Computed values

Formula, Symmetry, Functional, Result
TiMo2, Fmmm, r2SCAN meta-GGA, principal EFG component V_zz at the Ti site 2.16 ×10²¹ V/m²; EFG asymmetry parameter η at the Ti site 0.44; magnitude of C_Q(Ti) 12.9 MHz; highest pure quadrupole resonance frequency of titanium 2.71 MHz; principal EFG component V_zz at the Mo site -1.90 ×10²¹ V/m²; EFG asymmetry parameter η at the Mo site 0.01
tetragonal Ir3RuY4, P4/mmm, r2SCAN meta-GGA, principal EFG component V_zz at the Ru site 2.61 ×10²¹ V/m²; EFG asymmetry parameter η at the Ru site 0.00; magnitude of C_Q(Ru) 29.0 MHz; highest pure quadrupole resonance frequency of ruthenium 8.69 MHz
monoclinic palladium diselenide, C2/c, r2SCAN meta-GGA, principal EFG component V_zz at the Se site 32.9 ×10²¹ V/m²; EFG asymmetry parameter η at the Se site 0.44
Tl2ZnSnTe4, I-42m, r2SCAN+rVV10, principal EFG component V_zz at the Sn site -0.31 ×10²¹ V/m²; EFG asymmetry parameter η at the Sn site 0.00; principal EFG component V_zz at the Te site 40.3 ×10²¹ V/m²; EFG asymmetry parameter η at the Te site 0.40
orthorhombic BaCu2Ge2O7, Pnma, r2SCAN+U, principal EFG component V_zz at the Ba site -7.39 ×10²¹ V/m²; EFG asymmetry parameter η at the Ba site 0.20; magnitude of C_Q(Ba) 42.2 MHz; highest pure quadrupole resonance frequency of barium 21.2 MHz; principal EFG component V_zz at the Cu site -8.08 ×10²¹ V/m²; EFG asymmetry parameter η at the Cu site 0.31
Cs2Ag2HfTe4, C222, r2SCAN+rVV10, principal EFG component V_zz at the Cs site -3.37 ×10²¹ V/m²; EFG asymmetry parameter η at the Cs site 0.37; magnitude of C_Q(Cs) 0.280 MHz; highest pure quadrupole resonance frequency of cesium 0.059 MHz; principal EFG component V_zz at the Hf site -1.65 ×10²¹ V/m²; EFG asymmetry parameter η at the Hf site 0.11
hexagonal Dy6FeSb2, P-62m, r2SCAN+rVV10, principal EFG component V_zz at the Fe site -1.09 ×10²¹ V/m²; EFG asymmetry parameter η at the Fe site 0.00; principal EFG component V_zz at the Sb site -2.18 ×10²¹ V/m²; EFG asymmetry parameter η at the Sb site 0.00; magnitude of C_Q(Sb) 28.6 MHz; highest pure quadrupole resonance frequency of antimony 8.57 MHz
monoclinic As2CdCsPb, C2/m, r2SCAN+rVV10, principal EFG component V_zz at the Cs site 2.12 ×10²¹ V/m²; EFG asymmetry parameter η at the Cs site 0.90; magnitude of C_Q(Cs) 0.176 MHz; highest pure quadrupole resonance frequency of cesium 0.034 MHz; principal EFG component V_zz at the Cd site -12.2 ×10²¹ V/m²; EFG asymmetry parameter η at the Cd site 0.93
orthorhombic F2Li5PSe4, Amm2, r2SCAN meta-GGA, principal EFG component V_zz at the P site 0.46 ×10²¹ V/m²; EFG asymmetry parameter η at the P site 0.49; principal EFG component V_zz at the F site -1.68 ×10²¹ V/m²; EFG asymmetry parameter η at the F site 0.30
monoclinic MoTa5, C2/m, r2SCAN meta-GGA, principal EFG component V_zz at the Mo site 1.98 ×10²¹ V/m²; EFG asymmetry parameter η at the Mo site 0.17; magnitude of C_Q(Mo) 1.05 MHz; highest pure quadrupole resonance frequency of molybdenum 0.314 MHz
C13H11F6N4P, P21/m, r2SCAN+rVV10, principal EFG component V_zz at the P site -0.31 ×10²¹ V/m²; EFG asymmetry parameter η at the P site 0.06
monoclinic Br5FeKTl, C2/c, r2SCAN+U+rVV10, principal EFG component V_zz at the K site -2.32 ×10²¹ V/m²; EFG asymmetry parameter η at the K site 0.18; magnitude of C_Q(K) 3.38 MHz; highest pure quadrupole resonance frequency of potassium 1.70 MHz; principal EFG component V_zz at the Tl site -22.2 ×10²¹ V/m²; EFG asymmetry parameter η at the Tl site 0.56
monoclinic AlP2RbS7, C2, r2SCAN+rVV10, principal EFG component V_zz at the Rb site 3.75 ×10²¹ V/m²; EFG asymmetry parameter η at the Rb site 0.46; magnitude of C_Q(Rb) 12.1 MHz; highest pure quadrupole resonance frequency of rubidium 6.25 MHz; principal EFG component V_zz at the Al site -0.72 ×10²¹ V/m²; EFG asymmetry parameter η at the Al site 0.28
orthorhombic AlMnV2, Immm, r2SCAN meta-GGA, principal EFG component V_zz at the V site -1.46 ×10²¹ V/m²; EFG asymmetry parameter η at the V site 0.93; magnitude of C_Q(V) 1.84 MHz; highest pure quadrupole resonance frequency of vanadium 0.358 MHz; principal EFG component V_zz at the Mn site -3.74 ×10²¹ V/m²; EFG asymmetry parameter η at the Mn site 0.31
orthorhombic BrCl3Sr2, Amm2, r2SCAN+rVV10, principal EFG component V_zz at the Br site -7.29 ×10²¹ V/m²; EFG asymmetry parameter η at the Br site 0.66; magnitude of C_Q(Br) 54.4 MHz; highest pure quadrupole resonance frequency of bromine 29.1 MHz
Sc4Ni2Ir, R-3m, r2SCAN meta-GGA, principal EFG component V_zz at the Ni site -1.24 ×10²¹ V/m²; EFG asymmetry parameter η at the Ni site 0.00; magnitude of C_Q(Ni) 4.85 MHz; highest pure quadrupole resonance frequency of nickel 2.43 MHz